Calculated properties

[PET-OMat-S (machine-learned potential)] In4P2AsBi [P1]: atomic volume = 30 Å^3/atom